Simulation summary

PET-OMat-S+D3(BJ) (machine-learned potential) run on Ga4TeSe2S (P3m1) (remark: doubtful: the cell and its end members may not have kept one structure) finished: energy of mixing from Ga4TeSe3 and Ga4TeS3 in the P3m1 structure = 4.970 meV/atom